First-principles data

When a surface Si atom (bonded to 2 O and C, and to F of the adsorbate; 1.9 Å below the adsorbate-free surface's top heavy atom) beside reacted BF3 (split into CH3BF2 (with CH3 from the slab, with no bond to the surface) and F (on Si)) on amorphous SiO₂ with 4.1 Si-CH₃ groups/nm² (adsorption density 0.69 nm⁻²) is calculated with HSE06 ΔSCF on r2SCAN+rVV10 geometries (remark: its lab check passed, but had no case like this; one small patch, and a learned potential made the glass; other products may be lower), the core-level Si 2p3/2 binding energy (from the vacuum level of the adsorbate-free surface, calibrated to one measured line) is 107.77 eV and the core-level Si 2p3/2 binding-energy shift (relative to the substrate's own line) is -0.33 eV.

When a surface Si atom (bonded to 3 Si, and to Al of the adsorbate; 0.2 Å below the adsorbate-free surface's top heavy atom) beside reacted AlMe2(OiPr) (split into C4H10AlO (on Si) and CH3 (on Si)) on bare (100)-oriented silicon surface with asymmetric dimers in a primitive (2×2) pattern (adsorption density 0.85 nm⁻²) is calculated with r2SCAN ΔSCF on r2SCAN+rVV10 geometries (remark: its lab check passed, but had no case like this; other products may be lower), the core-level Si 2p3/2 binding energy (from the vacuum level of the adsorbate-free surface, calibrated to one measured line) is 104.29 eV, the core-level Si 2p3/2 binding-energy shift (relative to the substrate's own line) is 0.05 eV, the initial-state part of the Si 2p3/2 shift (relative to the substrate's own line) is 0.03 eV and the final-state (screening) part of the Si 2p3/2 shift (relative to the substrate's own line) is 0.02 eV.

When a surface Si atom (bonded to 3 Co and Si, and to N of the adsorbate; 1.4 Å below the adsorbate-free surface's top heavy atom) beside adsorbed atomic N on Si-terminated bare CoSi₂(111) surface (outermost trilayer Si-Co-Si) (adsorption density 0.91 nm⁻²) is calculated with RPBE ΔSCF on r2SCAN+rVV10 geometries (remark: its lab check passed, but had no case like this; a bond of the surface opens), the core-level Si 2p3/2 binding energy (from the Fermi level, calibrated to one measured line) is 99.82 eV and the core-level Si 2p3/2 binding-energy shift (relative to the substrate's own line) is 0.32 eV.

We ran PBEsol ΔSCF on r2SCAN+rVV10 geometries on a surface Si atom (bonded to 4 Ni and Si, and to Cl of the adsorbate; 0.1 Å above the adsorbate-free surface's top heavy atom) beside reacted SiMeCl3 (split into CH3Cl2Si (on Ni and Si) and Cl (on Si)) on clean (010)-oriented NiSi surface (Pnma convention, b shorter than a and c) (adsorption density 0.89 nm⁻²) (remark: its lab check passed, but had no case like this; the thin slab distorts; the surface is metastable, as it has a lower form; other products may be lower) and found that its core-level Si 2p3/2 binding energy (from the Fermi level, calibrated to one measured line) is 100.03 eV and its core-level Si 2p3/2 binding-energy shift (relative to the substrate's own line) is 0.26 eV.